{"formula": "Sr2MgNiMn4O12", "sg": "C2/m, No. 12", "xc": "DFT-r2SCAN", "volume [Å³/atom]": 13}
{"formula": "CsInSb2As2", "sg": "C2, No. 5", "case": "temperature: 300", "xc": "Boltzmann equation in PET-MAD, on a structure that the potential relaxed and DFT didn't", "share of the lattice thermal conductivity that is tunnelling between modes at 300 K by the Boltzmann equation in a learned potential [%]": 3.95, "share of the heat-carrying phonons' scattering that is by four-phonon collisions at 300 K by the Boltzmann equation in a learned potential [%]": 14.0, "free path beyond which half of the heat is carried at 300 K by the Boltzmann equation in a learned potential [nm]": 16.3, "lattice thermal conductivity along a at 300 K by the Boltzmann equation in a learned potential [W/(m K)]": 1.53, "lattice thermal conductivity along b at 300 K by the Boltzmann equation in a learned potential [W/(m K)]": 0.88, "lattice thermal conductivity along c at 300 K by the Boltzmann equation in a learned potential [W/(m K)]": 0.39}